First-principles data

Formula & Case & Functional & Remark & Result \\
\hline
gaseous SiH3⁺ & singlet, cation of: silyl radical & ωB97X-D3(BJ) & - & ZPE 0.609 eV \\
gaseous CH2Cl2 & name: dichloromethane & ωB97X-D3(BJ) & - & ZPE 0.813 eV; lowest harmonic vibrational frequency 290 1/cm; highest harmonic vibrational frequency 3224 1/cm \\
gaseous Ni(CO)(PF3)⁻ & doublet, anion of: carbonyl(trifluorophosphine)nickel & ωB97X-D3(BJ) & - & ZPE 0.447 eV; lowest harmonic vibrational frequency 17 1/cm; highest harmonic vibrational frequency 1951 1/cm \\
gaseous HfEtCl3⁺ & doublet, cation of: trichloro(ethyl)hafnium & ωB97X-D3(BJ) & - & ZPE 1.788 eV \\
gaseous Se(CF3)Cl⁺ & doublet, cation of: chloro(trifluoromethyl)selenium & ωB97X-D3(BJ) & - & ZPE 0.436 eV; lowest harmonic vibrational frequency 33 1/cm; highest harmonic vibrational frequency 1322 1/cm \\
gaseous Co(CO)2(NO)(N2)⁻ & doublet, in loosely held pieces, anion of: dicarbonyl(dinitrogen)(nitrosyl)cobalt & ωB97X-D3(BJ) & - & ZPE 0.787 eV \\
gaseous ZrCl3(NHMe)⁺ & doublet, cation of: trichloro(methylamido)zirconium & ωB97X-D3(BJ) & - & ZPE 1.526 eV \\
gaseous AlHEt & name: ethylhydridoaluminium & ωB97X-D3(BJ) & - & ZPE 1.902 eV \\
gaseous Ti(OEt) & name: ethoxotitanium & ωB97X-D3(BJ) & a ground state's spin is unsure & ZPE 1.897 eV \\
gaseous IrH(CO)⁻ & doublet, anion of: carbonylhydridoiridium & ωB97X-D3(BJ) & - & ZPE 0.384 eV; lowest harmonic vibrational frequency 257 1/cm; highest harmonic vibrational frequency 1981 1/cm \\
gaseous Mo(CO)2(CNMe) & name: dicarbonyl(methyl isocyanide)molybdenum & ωB97X-D3(BJ) & - & ZPE 1.756 eV \\
gaseous Sb(CF3) & name: (trifluoromethyl)antimony & ωB97X-D3(BJ) & - & ZPE 0.360 eV; lowest harmonic vibrational frequency 198 1/cm; highest harmonic vibrational frequency 1154 1/cm \\